When the C3≡Si• center with its central Si replaced by Al near the polar-face 4H-SiC/SiO₂ interface (d = 0.8 Å into 4H-SiC, interface 1: SiO₂/Si-face 4H-SiC(0001)) is calculated with DFT (r2SCAN) (remark: one site in one model; one charge is only metastable; the same calculation in HSE06 missed its lab check), the (0/-1) charge transition level above the VBM of 4H-SiC is 3.11 eV.
We ran hybrid DFT (HSE06) on the C vacancy (V_C) near the Al₂O₃/4H-SiC(0001) interface (distance 5.9 Å into the 4H-SiC layer from interface 2, 4H-SiC C-face (0001̄) / Al₂O₃, site with 4 bonds to Si) (remark: one site in one model; this method missed its lab check) and found that its (+2/+1) charge transition level above the VBM of 4H-SiC is 1.57 eV, its energy of the 4H-SiC CBM above the +2/+1 transition level is 1.56 eV, its (+2/+1) charge transition level above the VBM of amorphous Al₂O₃ is 4.14 eV, its EC − Et (+2/+1, a-Al₂O₃) is 1.29 eV, its (+1/0) charge transition level above the VBM of 4H-SiC is 1.67 eV and its energy of the 4H-SiC CBM above the +1/0 transition level is 1.46 eV.